Calculated properties

Crystal & Space group & System & Theory & Remark & ΔE_sub [eV] \\
\hline
Ti5Al2C3 & R-3m & Pd substituting for Al, 1 in 8 & r2SCAN & - & 0.50 \\
Sc4GeTe3 & No. 65 & Br-for-Te substitution (Br_Te) (site 2 of 2), substitution level 1/12 & HSE06 & doubtful: it includes the strain energy of another functional's geometry & 0.81 \\
TiCuSn4 & No. 124 & Nb-for-Ti substitution (Nb_Ti), substitution level 1/4 & PBEsol & - & 0.31 \\
Ra2CaPtO6 & No. 225 & Cl-for-O substitution (Cl_O), substitution level 1/24 & r2SCAN & - & 0.67 \\